DFT results

crystal	symmetry	case	functional	remark	result
NaLaNiWO6	P21/m	(010) surface, ending in half a plane of O over NaLaNiWO2	r²SCAN+U	-	sphere-integrated magnetisation of the outermost nickel atoms 1.60 μ_B
Ca6In2O	Fm-3m	(110) surface, ending in 2 Ca over Ca2In2O	r2SCAN	-	average surface stress (f_xx + f_yy)/2 (positive in tension) 0.2 N/m
cubic Sc4Ir7Ge6	Im-3m	(111) facet, terminated by 3 Ge, with Sc4Ir6 beneath and, on the other side, Ir-terminated, with 3 Ge beneath	r2SCAN	-	γ_avg 1.84 J m⁻²; tensile surface stress averaged over both faces and all in-plane directions 1.4 N/m
cubic magnesia (MgO)	Fm-3m	diffusion of interstitial hafnium, rock-salt, charge state +4	r2SCAN	1 of the search's elastic bands or relaxations gave no result, which could hide a lower path; r2SCAN's barrier changed by +1.18 eV from the smaller supercell to the larger, so it may not be converged in the cell's size; In r2SCAN another form that isn't compact lies up to 0.4 eV below the one that the barrier counts from	E_mig for 3D diffusion 3.96 eV